Simulation summary

Formula; Space group; Case; Theory; Result; expt.
CuBe2BS4; I-4; -; r2SCAN; net spin moment 0.00 μB/atom; -
SrHfV2WO11; Cc; -; r2SCAN; "density ρ 5.07 g cm⁻³; energy above the convex hull of competing phases 18 meV/atom; E_coh 6.43 eV per atom"; -
ZnO; Ima2; temperature: 300; Boltzmann equation in PET-MAD, on a structure that the potential relaxed and DFT didn't; "MLIP-BTE fraction of phonon thermal conductivity arising from intermode tunneling at 300 K 3.76 %; Γ_4ph/Γ_total of heat-carrying modes (300 K, BTE, ML potential) 9.6 %; MFP below which phonons contribute 50% of κ_lat at 300 K (ML potential, BTE) 109.1 nm; κL along a at 300 K (MLIP, BTE) 7.31 W/(m K); lattice contribution to the thermal conductivity along b at 300 K (Boltzmann transport, ML interatomic potential) 8.95 W/(m K); lattice thermal conductivity κL in the c direction at 300 K from the phonon BTE with a machine learning interatomic potential 13.88 W/(m K)"; "ZnO (P63mc): thermal conductivity 54 W/(m K) (single crystal, along c, 300 K); ZnO (wurtzite, P63mc): thermal conductivity 60 W/(m K) (in the basal plane)"
Cu5Te4; Pmm2; -; r2SCAN; "G-modulus 11 GPa; elastic modulus 28 GPa"; -
CuAu3Ga2Al2Te8; P2; -; HSE06; net spin moment 0.00 μB/atom; -
β-HgS; F-43m; -; r2SCAN with spin-orbit coupling; E_inv (r2SCAN, negative for inverted bands) -0.27 eV; -
Ba3La2Te10; I4/mmm; -; r2SCAN, from the optical spectrum; conduction-electron plasma energy 4.78 eV; -
Sc4CON2; R-3m; -; r2SCAN; volume per atom 11.7 Å³/atom; -
Ta2VN3; P-62m; -; r2SCAN; K0 316 GPa; -
HgZn4Te5; P21; carriers: both; HSE06; "smallest principal electron effective mass (HSE06) 0.10 mₑ; maximum eigenvalue of the electron effective mass tensor at the HSE06 level 0.12 mₑ; assured electron DOS mass mde calculated with the HSE06 hybrid functional 0.11 mₑ; electron complexity factor (HSE06) 0.9; assured Fermi surface complexity factor for electrons from HSE06 0.9; HSE06 minimum direct CB1–CB2 splitting near the CBM 0.24 eV"; -
Co3O4; Fd-3m; -; r2SCAN+U; calculated bandgap 2.38 eV; -
PbAs2Te4; Pnma; -; HSE06; calculated smallest valence-to-conduction band separation at the same k-point 0.55 eV; -